Relaxed structures from a DFT study of Cu on In's site at the perfect screw dislocation in InP (F-43m)

They can include metastable forms and reference structures, such as a clean host or a free molecule. Learned potentials proposed many of the starting structures, and made any amorphous part.

The defect in the dipole's cell (CuIn287P288, charge +1, net moment 1 μB), relaxed in r2SCAN:
576
Lattice="22.1075 -20.4519 2.0873 21.4886 20.4519 -2.0897 0 0 16.707" pbc="T T T"
In 31.322 10.648 -1.03
P 14.398 9.72 -0.788
P 28.899 9.846 -0.797
In 14.391 7.163 -0.696
P 26.494 6.44 -0.598
P 21.649 9.807 -0.567
In 16.804 10.591 -0.632
In 24.057 10.68 -0.613
P 16.801 13.148 -0.601
In 26.462 14.109 -0.642
P 19.253 6.377 -0.536
In 21.657 7.251 -0.517
P 24.051 13.238 -0.542
In 19.206 14.022 -0.511
In 19.283 3.826 -0.371
P 19.181 16.577 -0.349
In 21.581 17.461 -0.329
In 17.107 0.407 -0.033
In 42.359 0.417 0.028
In 24.218 0.461 0.001
P 21.489 20.007 -0.028
P 14.776 -0.532 0.054
In 6.02 0.496 0.106
P 26.764 -3.792 0.434
In 14.702 -3.073 0.417
P 5.915 3.035 0.416
In 37.415 3.758 0.431
In 29.19 -2.964 0.549
P 34.996 2.845 0.596
P 12.35 -4.045 0.739
In 8.325 3.845 0.682
In 12.287 -6.562 0.817
P 8.328 6.412 0.789
P 31.624 -7.22 0.876
In 32.559 7.227 0.907
P 10.747 9.774 1.028
P 32.551 9.786 1.019
In 10.745 7.207 1.139
P 9.839 -7.247 1.179
In 34.012 -6.35 1.247
P 30.132 6.451 1.239
In 13.168 10.59 1.254
In 27.692 10.702 1.321
P 33.944 -3.741 1.362
P 13.233 2.889 1.385
In 30.117 3.913 1.36
P 15.617 6.337 1.427
P 27.696 13.264 1.41
P 11.154 -0.613 1.524
In 18.025 7.203 1.536
In 25.277 7.288 1.498
P 18.019 9.761 1.471
P 25.278 9.844 1.464
In 20.426 10.633 1.523
In 15.576 14.005 1.468
P 4.944 -3.784 1.639
In 36.396 -3.023 1.639
In 7.343 -2.876 1.562
In 15.629 3.778 1.592
P 22.874 6.409 1.579
P 20.416 13.19 1.575
In 22.823 14.064 1.565
P 20.499 2.967 1.747
P 27.733 3.031 1.653
In 22.895 3.856 1.742
P 22.79 16.617 1.74
P 36.185 -0.478 2
In 13.463 0.381 2.01
P 18.211 -0.465 2.123
P 25.462 -0.396 2.115
In 20.602 0.424 2.079
In 38.648 0.383 2.098
In 2.38 0.454 2.079
In 27.866 0.513 2.125
P 7.238 -0.356 2.171
P 20.8 -17.487 2.399
In 23.204 -16.601 2.41
P 23.121 -3.825 2.406
In 18.287 -3.015 2.394
P 15.888 -3.893 2.53
In 25.524 -2.943 2.479
P 38.632 2.923 2.491
In 4.715 3.874 2.522
P 23.177 -14.046 2.564
In 18.329 -13.256 2.599
In 25.586 -13.179 2.647
In 20.736 -9.82 2.616
P 20.733 -7.26 2.564
In 23.14 -6.384 2.579
P 15.914 -14.134 2.698
P 18.326 -10.697 2.665
P 25.585 -10.618 2.677
P 27.998 -7.186 2.736
In 15.894 -6.448 2.666
In 11.039 -3.019 2.699
In 27.993 -9.748 2.823
P 30.435 -3.769 2.754
P 9.553 3.123 2.842
In 33.738 3.74 2.808
In 13.486 -9.857 2.88
P 13.49 -7.304 2.92
In 30.418 -6.346 2.927
P 33.767 6.311 2.936
In 9.486 0.587 3.092
In 31.33 10.666 3.147
P 35.277 -7.301 3.3
In 8.627 -6.331 3.313
P 31.349 2.863 3.314
P 11.983 6.344 3.278
In 11.989 3.772 3.398
In 28.913 7.278 3.369
P 14.38 9.763 3.387
P 28.911 9.838 3.38
P 8.664 -3.758 3.514
In 14.392 7.197 3.481
In 16.795 10.607 3.542
In 26.458 14.098 3.529
In 32.775 -2.958 3.572
P 19.243 6.358 3.642
P 26.498 6.441 3.575
P 21.644 9.796 3.609
In 24.052 10.671 3.565
P 16.786 13.167 3.569
P 24.048 13.227 3.633
P 37.665 -3.889 3.689
P 16.857 2.919 3.728
In 26.506 3.891 3.739
In 21.648 7.239 3.66
In 19.196 14.033 3.666
In 3.703 -2.951 3.774
In 40.069 -3.019 3.831
P 24.115 3.002 3.842
In 19.263 3.802 3.808
P 19.163 16.59 3.826
In 21.567 17.472 3.851
Cu 31.115 0.784 4.047
P 39.98 -0.469 4.103
In 16.903 0.383 4.148
P 3.534 -0.417 4.158
P 21.831 -0.441 4.171
P 29.174 -0.349 4.204
In 35.12 0.397 4.243
In 42.377 0.419 4.155
In 5.907 0.454 4.246
In 24.211 0.457 4.156
P 21.458 20.018 4.152
P 14.464 -0.488 4.256
P 24.421 -17.452 4.479
In 19.561 -16.651 4.506
P 19.503 -3.873 4.489
In 21.901 -2.989 4.473
In 19.519 -6.428 4.649
P 26.749 -3.786 4.612
In 14.636 -3.033 4.591
P 5.942 3.016 4.595
In 37.411 3.78 4.627
P 19.544 -14.094 4.673
P 26.798 -14.023 4.741
In 21.955 -13.213 4.657
P 21.951 -10.654 4.706
P 17.115 -7.306 4.738
P 24.359 -7.22 4.686
In 29.147 -2.882 4.734
In 14.7 -13.295 4.825
In 17.113 -9.862 4.768
In 24.362 -9.782 4.752
In 26.77 -6.349 4.793
P 32.761 -0.545 4.811
P 34.998 2.905 4.833
In 29.208 -13.175 4.931
P 14.707 -10.74 4.921
P 29.206 -10.619 4.927
P 12.195 -3.778 4.888
In 8.325 3.96 4.904
In 12.23 -6.371 4.986
P 8.314 6.493 4.979
P 31.631 -7.256 5.054
In 32.538 7.203 5.073
In 31.627 -9.817 5.164
P 10.75 9.786 5.209
P 32.545 9.768 5.188
In 10.753 7.222 5.315
P 9.833 -7.219 5.36
In 34.074 -6.554 5.398
In 30.15 3.787 5.447
P 30.134 6.366 5.407
P 34.132 -4.028 5.478
In 13.17 10.593 5.468
In 27.682 10.696 5.487
P 13.215 2.826 5.596
P 15.608 6.315 5.596
P 18.014 9.757 5.639
P 25.272 9.834 5.64
P 27.678 13.251 5.588
In 7.365 -2.923 5.713
In 18.016 7.196 5.709
In 25.275 7.277 5.671
In 20.423 10.633 5.695
P 20.418 13.193 5.744
In 15.578 13.991 5.662
In 22.827 14.071 5.737
P 4.951 -3.801 5.81
In 36.487 -3.072 5.806
P 27.727 3.023 5.817
In 15.614 3.749 5.776
P 22.871 6.405 5.754
P 20.5 2.965 5.92
In 22.897 3.852 5.913
P 22.801 16.627 5.906
In 9.462 0.549 6.043
P 36.519 -0.527 6.147
P 18.21 -0.478 6.217
In 20.595 0.419 6.212
In 38.865 0.401 6.247
In 27.801 0.482 6.173
P 7.12 -0.417 6.299
P 25.41 -0.408 6.271
In 2.366 0.455 6.288
In 13.359 0.344 6.441
P 20.793 -17.489 6.565
In 23.197 -16.608 6.577
P 23.112 -3.832 6.593
In 18.271 -3.023 6.55
P 23.176 -14.053 6.736
P 20.729 -7.262 6.748
P 15.875 -3.91 6.66
In 25.512 -2.947 6.657
P 38.668 2.927 6.659
In 4.711 3.873 6.671
In 18.329 -13.248 6.779
In 25.584 -13.182 6.823
P 18.326 -10.691 6.85
In 20.735 -9.82 6.796
In 15.889 -6.464 6.824
In 23.137 -6.389 6.759
P 15.917 -14.117 6.894
P 25.577 -10.625 6.852
P 27.983 -7.216 6.907
P 30.411 -3.825 6.89
In 13.476 -9.869 7.014
In 27.99 -9.776 6.995
P 13.476 -7.311 7.014
P 32.951 -0.664 7.037
P 9.543 2.983 6.972
In 33.721 3.783 7.023
In 30.398 -6.383 7.092
In 11.043 -3.128 7.13
P 33.761 6.348 7.123
In 31.319 10.641 7.318
In 8.605 -6.353 7.503
In 32.841 -3.178 7.477
P 11.969 6.336 7.451
In 28.901 7.272 7.498
P 28.899 9.828 7.539
P 35.272 -7.3 7.551
P 11.154 -0.613 7.615
P 31.328 2.968 7.569
In 11.941 3.77 7.55
P 14.397 9.72 7.562
P 8.614 -3.795 7.727
P 26.495 6.426 7.747
In 14.391 7.162 7.656
In 16.803 10.59 7.721
In 24.055 10.682 7.738
P 16.8 13.149 7.749
In 26.459 14.111 7.706
P 19.251 6.377 7.817
In 21.656 7.251 7.835
P 21.646 9.808 7.785
P 24.048 13.239 7.811
In 19.205 14.024 7.843
P 37.67 -3.905 7.909
In 3.717 -2.935 7.941
P 16.888 2.934 7.909
In 26.517 3.871 7.909
In 40.068 -3.023 8.025
P 24.114 3.002 8.018
In 19.282 3.825 7.981
P 19.183 16.579 8.003
In 21.583 17.464 8.024
In 35.158 0.348 8.146
P 39.984 -0.477 8.343
P 3.617 -0.397 8.334
P 21.783 -0.434 8.347
P 28.91 -0.426 8.333
In 17.107 0.406 8.316
In 24.175 0.457 8.319
P 21.487 20.01 8.319
P 14.776 -0.534 8.405
In 42.371 0.42 8.363
In 6.019 0.496 8.459
In 31.248 0.547 8.532
In 21.877 -2.982 8.645
P 24.413 -17.449 8.653
In 19.581 -16.634 8.683
P 19.477 -3.865 8.663
P 19.555 -14.083 8.847
In 21.963 -13.211 8.831
In 19.505 -6.421 8.825
P 26.748 -3.809 8.785
In 14.701 -3.075 8.768
P 5.915 3.035 8.769
In 37.409 3.754 8.788
P 26.801 -14.021 8.917
P 21.954 -10.656 8.882
In 17.103 -9.85 8.947
In 24.363 -9.787 8.93
P 17.097 -7.291 8.918
P 24.356 -7.23 8.863
In 29.159 -2.934 8.891
In 14.69 -13.258 9.009
In 26.764 -6.365 8.966
P 35.006 2.832 8.967
In 8.325 3.844 9.036
In 29.204 -13.154 9.141
P 14.685 -10.695 9.099
P 29.21 -10.599 9.117
P 12.35 -4.048 9.091
P 8.327 6.411 9.143
P 31.631 -7.231 9.233
In 12.285 -6.565 9.168
In 31.638 -9.8 9.348
In 32.551 7.241 9.257
P 10.749 9.769 9.384
P 32.551 9.798 9.373
P 9.837 -7.252 9.53
In 10.745 7.203 9.494
In 34.035 -6.404 9.598
In 30.125 3.961 9.638
P 30.117 6.494 9.584
In 13.173 10.574 9.614
P 34.013 -3.814 9.695
P 13.234 2.888 9.74
In 27.692 10.704 9.654
P 15.616 6.338 9.782
In 25.28 7.286 9.836
P 18.017 9.762 9.826
P 25.279 9.843 9.812
P 27.696 13.266 9.755
In 15.582 13.993 9.827
In 7.341 -2.876 9.914
P 11.156 -0.613 9.878
In 15.631 3.779 9.946
P 22.875 6.409 9.929
In 18.025 7.204 9.89
In 20.425 10.634 9.877
P 20.413 13.192 9.931
In 22.821 14.066 9.919
P 4.941 -3.783 9.992
In 36.446 -3.043 9.986
P 27.747 3.019 9.994
P 20.499 2.967 10.101
In 22.895 3.854 10.088
P 22.785 16.619 10.097
P 36.289 -0.493 10.303
In 13.467 0.381 10.364
In 20.595 0.424 10.43
In 38.72 0.389 10.424
In 2.38 0.456 10.431
In 27.727 0.464 10.39
P 18.207 -0.466 10.476
P 7.235 -0.356 10.525
P 25.355 -0.416 10.452
P 20.803 -17.485 10.744
In 18.285 -3.015 10.748
In 23.206 -16.599 10.759
P 23.101 -3.838 10.757
In 25.5 -2.955 10.818
P 38.659 2.927 10.834
P 23.178 -14.045 10.915
P 20.725 -7.266 10.917
In 23.131 -6.392 10.93
P 15.886 -3.892 10.883
In 4.715 3.875 10.874
In 18.328 -13.258 10.953
In 25.586 -13.179 10.999
P 18.324 -10.699 11.018
P 25.585 -10.618 11.03
In 20.733 -9.824 10.969
In 15.894 -6.446 11.019
P 15.916 -14.135 11.053
P 28 -7.186 11.087
P 30.458 -3.764 11.084
In 11.04 -3.018 11.051
In 13.486 -9.852 11.232
In 27.994 -9.748 11.176
P 9.553 3.122 11.196
In 33.787 3.791 11.151
P 13.49 -7.299 11.272
In 30.42 -6.343 11.275
P 33.787 6.354 11.287
In 9.485 0.586 11.444
In 31.303 0.596 11.45
In 31.332 10.682 11.497
P 11.984 6.343 11.633
P 35.286 -7.321 11.668
In 8.628 -6.329 11.662
P 31.355 3.133 11.708
In 28.892 7.325 11.697
P 28.905 9.874 11.727
In 11.989 3.771 11.752
In 14.393 7.195 11.839
P 14.38 9.76 11.752
P 8.665 -3.757 11.865
In 32.845 -3.063 11.859
P 26.495 6.448 11.923
In 16.796 10.605 11.9
In 24.056 10.67 11.915
P 16.785 13.166 11.933
In 26.461 14.095 11.879
P 19.246 6.359 11.996
In 21.651 7.239 12.012
P 21.647 9.796 11.962
P 24.05 13.227 11.984
In 19.194 14.034 12.025
P 37.68 -3.9 12.053
In 3.7 -2.95 12.129
P 16.86 2.92 12.083
In 26.509 3.895 12.051
In 40.08 -3.019 12.19
P 24.118 3.009 12.194
In 19.267 3.802 12.163
P 19.158 16.591 12.193
In 21.563 17.473 12.211
P 39.997 -0.468 12.461
P 3.528 -0.416 12.514
P 21.812 -0.442 12.533
P 29.08 -0.336 12.486
In 16.909 0.385 12.505
In 35.315 0.389 12.53
In 42.391 0.421 12.513
In 24.18 0.466 12.511
P 21.452 20.019 12.52
P 14.469 -0.484 12.611
In 5.903 0.454 12.601
P 24.421 -17.451 12.83
P 19.502 -3.871 12.845
In 21.899 -2.989 12.827
In 19.579 -16.644 12.856
In 14.639 -3.03 12.946
P 33.013 -0.634 12.95
P 5.94 3.017 12.949
P 19.553 -14.088 13.024
In 21.962 -13.209 13.01
P 24.359 -7.218 13.037
In 19.521 -6.425 13.003
P 26.747 -3.784 12.951
In 29.141 -2.875 13.033
In 37.457 3.793 12.974
P 26.798 -14.022 13.094
P 21.954 -10.651 13.059
In 17.122 -9.852 13.121
In 24.365 -9.779 13.104
P 17.118 -7.298 13.092
In 26.769 -6.348 13.14
P 35.058 2.895 13.141
In 14.717 -13.272 13.176
P 12.197 -3.772 13.242
In 29.207 -13.175 13.284
P 14.716 -10.721 13.275
P 29.205 -10.618 13.281
In 12.233 -6.364 13.338
In 8.324 3.96 13.258
P 8.314 6.494 13.333
P 31.632 -7.256 13.405
In 32.556 7.238 13.417
In 31.626 -9.818 13.517
P 32.551 9.796 13.541
P 10.749 9.788 13.563
P 9.834 -7.207 13.713
In 10.752 7.223 13.668
In 34.08 -6.578 13.766
P 34.14 -4.054 13.843
In 30.089 3.955 13.794
P 30.12 6.49 13.761
In 13.167 10.596 13.832
In 27.682 10.702 13.847
P 27.679 13.256 13.944
P 13.216 2.827 13.951
P 15.609 6.314 13.953
In 25.277 7.281 14.021
P 18.017 9.756 13.994
P 25.274 9.836 13.994
In 20.426 10.632 14.049
In 15.573 13.992 14.025
In 7.365 -2.923 14.065
In 15.615 3.749 14.131
P 22.874 6.408 14.109
In 18.018 7.195 14.064
P 20.421 13.191 14.099
In 22.83 14.069 14.09
P 4.952 -3.802 14.162
In 36.495 -3.087 14.166
P 27.72 3.057 14.164
P 20.506 2.967 14.278
In 22.902 3.855 14.268
P 22.803 16.625 14.261
In 9.461 0.549 14.396
P 36.566 -0.537 14.52
In 27.755 0.516 14.491
P 18.217 -0.474 14.579
P 25.4 -0.407 14.625
In 20.603 0.422 14.583
In 38.905 0.402 14.62
In 2.362 0.454 14.648
P 7.119 -0.417 14.652
In 13.36 0.345 14.796
P 20.802 -17.486 14.92
In 23.204 -16.604 14.932
P 23.121 -3.826 14.946
In 18.276 -3.019 14.907
P 15.879 -3.903 15.016
In 25.525 -2.952 15.006
P 38.686 2.93 15.016
In 4.711 3.874 15.027
P 23.18 -14.049 15.09
In 18.344 -13.239 15.132
In 20.743 -9.813 15.15
P 20.735 -7.255 15.101
In 23.142 -6.383 15.111
P 15.934 -14.106 15.243
In 25.588 -13.178 15.178
P 18.334 -10.683 15.203
P 25.579 -10.62 15.205
In 15.895 -6.457 15.179
P 30.399 -3.81 15.216
P 33.001 -0.643 15.186
In 27.992 -9.77 15.348
P 27.983 -7.209 15.257
P 9.542 2.984 15.325
In 33.817 3.807 15.299
In 13.485 -9.852 15.366
P 13.481 -7.297 15.368
In 30.399 -6.377 15.437
In 11.045 -3.126 15.484
P 33.774 6.363 15.462
In 32.817 -3.162 15.799
P 11.969 6.337 15.804
P 35.265 -7.295 15.929
In 8.607 -6.349 15.858
In 31.014 0.693 15.936
P 31.351 3.151 15.865
In 11.94 3.771 15.904
In 28.896 7.297 15.889
P 11.154 -0.611 15.969
P 8.615 -3.792 16.081
P 37.652 -3.903 16.285
In 3.719 -2.938 16.295
P 16.889 2.934 16.263
In 26.509 3.892 16.261
In 40.053 -3.022 16.391
P 24.119 3.002 16.379
In 35.189 0.38 16.482
P 39.968 -0.478 16.736
P 3.618 -0.399 16.689
P 21.816 -0.427 16.714
P 28.936 -0.418 16.694
P 24.413 -17.448 17.01
In 19.596 -16.628 17.04
P 19.489 -3.858 17.018
In 21.891 -2.977 17.003
P 19.562 -14.078 17.202
In 21.97 -13.206 17.186
P 21.96 -10.649 17.237
P 24.364 -7.22 17.217
In 19.513 -6.415 17.18
P 26.802 -14.02 17.272
In 17.111 -9.843 17.3
In 24.369 -9.78 17.285
P 17.104 -7.284 17.272
In 26.773 -6.355 17.321
In 14.706 -13.245 17.354
In 29.205 -13.151 17.495
P 14.692 -10.685 17.451
P 29.211 -10.594 17.47
In 31.638 -9.792 17.699
